r2SCAN+rVV10 shifted to the HSE06 gap run on K₃NdHo₂S₆ in C2/m, No. 12 finished: refractive index at 589 nm normal to the ab plane = 2.17, refractive index at 589 nm for light polarized along b = 2.31, refractive index for 589 nm light polarised parallel to the a-axis = 2.31
DFT (r2SCAN) run on W₃Rh₃Pt₂ in Pmmm, No. 47 finished: average Bader volume of W = 13.5 Å³, average Bader volume of Rh = 14.5 Å³, average Bader volume of Pt = 16.9 Å³
r2SCAN+U shifted to the HSE06 gap run on Ca₂HfVO₆ in C2/m, No. 12 finished: RI at 589 nm (vibration direction 16° from b) = 2.12, n at 589 nm along the indicatrix axis 23° from the crystallographic c axis = 2.13, refractive index n at 53° from [100] (λ = 589 nm) = 2.23
DFT (r2SCAN) run on Ca₂Ni₄Ga₃Ge in P4̄m2, No. 115 finished: average Bader volume of Ca = 13.2 Å³, average Bader volume of Ni = 16.6 Å³, average Bader volume of Ga = 17.3 Å³, average Bader volume of Ge = 18.9 Å³
DFT (r2SCAN) run on VCrB₃ in Cmcm, No. 63 finished: bulk modulus K = 259 GPa
DFT (r2SCAN) run on CaFeSi₂ in P2₁/m, No. 11 finished: stiffness matrix element C44 = 81.8 GPa, stiffness matrix element C55 = 41.7 GPa, stiffness matrix element C66 = 71.6 GPa, stiffness matrix element C15 = -4.9 GPa, stiffness matrix element C25 = 9.5 GPa, stiffness matrix element C35 = -11.3 GPa
DFT (r2SCAN) run on YAu₃Zn₂ in P6₃/mmc, No. 194 finished: reflectance at 450 nm = 52 %, reflectance at 550 nm = 69 %, reflectance at 633 nm = 71 %, reflectance at 650 nm = 71 %
DFT (r2SCAN) run on UMo₁₃P₉ in P6̄m2, No. 187 finished: L* (CIELAB colour) = 78, a* value = 2, b* value = 0.00, chroma in the CIE L*a*b* colour space = 2